DFT results

We ran BEEF-vdW on the H_i^{×} defect in BaRh2Zn in R3m (32-atom cell, from the pure elements) (remark: doubtful: it includes the strain energy of another functional's geometry) and found that its E_f is -0.19 eV.
When the Va_O^{×} defect (site 5 of 6) in Hf3ZrO8 in Amm2 (24-atom cell, from the pure elements) is calculated with r2SCAN, the E_f is 6.54 eV.
We ran r2SCAN on the Sn_Pt^{×} defect (site 2 of 5) in Pt12GaSn3 in P4/mmm (32-atom cell, from the pure elements) and found that its E_f is 2.66 eV.
We ran GAM on the Va_S^{×} defect (site 3 of 4) in Hf2SnS4Se2 in P3m1 (36-atom cell, from the pure elements) (remark: doubtful: it includes the strain energy of another functional's geometry) and found that its E_f is 0.90 eV.
We ran HSE06 on a neutral Y vacancy in Mg3Y in Pm-3m (32-atom cell, Y-rich) (remark: doubtful: it includes the strain energy of another functional's geometry) and found that its E_f is 1.86 eV.
We ran HSE06 on the Te_Sc^{×} defect (site 2 of 2) in Sc3AsTe2 in C2/c (36-atom cell, from the pure elements) (remark: doubtful: it includes the strain energy of another functional's geometry) and found that its E_f is 2.61 eV.
When the Mg_i^{×} defect in Mg2YSnN in P4/mmm (30-atom cell, from the pure elements) is calculated with HSE06 (remark: doubtful: it includes the strain energy of another functional's geometry), the E_f is 3.44 eV.
When the Va_Ti^{×} defect in BaTi2Nb2O6 in P4/mmm (33-atom cell, from the pure elements) is calculated with TM (remark: doubtful: it includes the strain energy of another functional's geometry), the E_f is 4.69 eV.
When the Va_Se^{×} defect (next to 1 Hf and 2 Ta) in Hf3TaS2Se6 in P2/m (36-atom cell, from the pure elements) is calculated with rVV10, the E_f is 2.35 eV.
When the Va_Ti^{×} defect in O3-lithium titanium disulfide (52-atom cell, from the pure elements) is calculated with PBEsol, the E_f is 3.29 eV.
When a neutral Mo vacancy in WTiMo2S8 in Imm2 (24-atom cell, from the pure elements) is calculated with r2SCAN+D3(BJ) (remark: doubtful: the cell, or its vacuum, may be too small for this result), the E_f is 6.49 eV.
We ran PBEsol on the Va_Au^{×} defect (3-fold site) in Au4InP10 in R3m (30-atom cell, from the pure elements) and found that its E_f is 1.72 eV.